DFT results

Within r2SCAN, La3AuSi3 [C2/m, #12] (remark: the magnetic order is undecided) is found to have a net moment of 0.00 μB/atom.
CdIn4Bi4S [R3m, #160] was studied in r²SCAN+rVV10, where its net moment equals 0.00 μB/atom.
Sc2O [R-3m] was studied in r²SCAN+rVV10, where its net moment equals 0.00 μB/atom.
stannite Cu2ZnGeTe4 was studied in r²SCAN+rVV10, where its net moment equals 0.00 μB/atom.
Fe15RuPt40 [P1, #1] was studied in r2SCAN, where its net moment equals 1.19 μB/atom.
Within r²SCAN+U, Ti15VO24 [P1, #1] (remark: the magnetic order is undecided) is found to have a net moment of 0.00 μB/atom.
Within r²SCAN+rVV10, PrPt5 [P6/mmm, #191] (remark: 4f moments left out) is found to have a net moment of 0.00 μB/atom.
Within r2SCAN, HgP [R-3m, #166] is found to have a net moment of 0.00 μB/atom.
Within r2SCAN, Co7RhPd24 [Pm-3m, #221] is found to have a net moment of 0.77 μB/atom.
Zn7Rh(O2)8 [P-1] was studied in r2SCAN (remark: the magnetic order is undecided), where its net moment equals 0.04 μB/atom.
double perovskite Sr2CaUO6 was studied in r²SCAN+rVV10, where its net moment equals 0.00 μB/atom.
Within HSEsol, Ag8Mg16Al7SbTe32 [I-42m, #121] is found to have a net moment of 0.00 μB/atom.
Zn2Ta2O7 [P-1, #2] was studied in r2SCAN, where its net moment equals 0.00 μB/atom.
Within r2SCAN, Ag2CdZn3Ga2S8 [P1, #1] is found to have a net moment of 0.00 μB/atom.
Within HSE06+D3, SnS [Pnma, #62] is found to have a net moment of 0.00 μB/atom.
Ba5In4Te4S7 [Imm2, #44] was studied in r²SCAN+rVV10, where its net moment equals 0.00 μB/atom.
Pd5GaP [P4/mmm, #123] was studied in r2SCAN, where its net moment equals 0.00 μB/atom.
Within r2SCAN, RbGd2Se6 [Immm] (remark: the magnetic order is undecided) is found to have a net moment of 1.52 μB/atom.
AlTe [I4/mmm, #139] was studied in r²SCAN+rVV10, where its net moment equals 0.00 μB/atom.
Within r²SCAN+rVV10, Ca6Mg2O [Fm-3m, #225] is found to have a net moment of 0.00 μB/atom.
Within r2SCAN, Li5ScO4 [Pbca, #61] is found to have a net moment of 0.00 μB/atom.
Within HSE06, Ba3SnO5 [P4/ncc, #130] is found to have a net moment of 0.00 μB/atom.
Rb2SrNb2O7 [Fmm2] was studied in r2SCAN, where its net moment equals 0.00 μB/atom.
Within r2SCAN, BaAu5 [P6/mmm, #191] is found to have a net moment of 0.00 μB/atom.
perovskite NdVO3 was studied in r²SCAN+U+rVV10 (remark: 4f moments left out), where its net moment equals 0.00 μB/atom.
Within r²SCAN+rVV10, Bi3SiS6 [Cmc21, #36] is found to have a net moment of 0.00 μB/atom.
Within r²SCAN+rVV10, β-MgCl2 is found to have a net moment of 0.00 μB/atom.
Within r2SCAN, Sc2Ti2O7 [Fd-3m, #227] is found to have a net moment of 0.00 μB/atom.
Li2RhCu [Pmmm, #47] was studied in r²SCAN+rVV10, where its net moment equals 0.00 μB/atom.
Within r2SCAN, CaLaIn [P63/mmc] is found to have a net moment of 0.00 μB/atom.
Er2Mo2C3 [C2/m] was studied in r2SCAN (remark: 4f moments left out), where its net moment equals 0.00 μB/atom.
Within r²SCAN+rVV10, rhombohedral KNbO3 [R3m, #160] is found to have a net moment of 0.00 μB/atom.